GaSI [Pca21] was studied in r2SCAN+rVV10, where its effective mass of electrons equals 0.52 m0.